Computed values

Compound, Space group, System, Theory, Volume [Å³ per atom]
HfAuAl, F-43m, +1% biaxial strain in the (001) plane, DFT-PBEsol, 20.3
Nb2Ni4Al3Ge3, I4/mmm, -, DFT-HSE06, 13.4